According to r2SCAN, diffusion of the interstitial H along the Σ3 (112)[1-10] symmetric tilt grain boundary in CsCl-type RhAl (remark: not checked against measurements) has a segregation energy from the same defect in bulk RhAl (negative if bound) of -1.02 eV.

According to RPBE, diffusion of the Al vacancy along the coincidence interface of RhAl(110) with O-terminated α-quartz SiO2(0001) (matched at 10:6 surface cells, rotated by 0°, SiO2 strained by 0.9% and -1.1%) (remark: the same calculation in r2SCAN missed its lab check; an idealized interface; metastable, as the host can rebuild around the defect) has a segregation energy from the same defect in bulk RhAl (negative if bound) of 1.07 eV.